Calculated properties

C$_{10}$H$_{7}$NO$_{2}$ [P-1, #2] | r²SCAN+rVV10 | energy above hull: 269 meV/atom | cohesive energy: 5.32 eV/atom | density: 1.51 g/cm³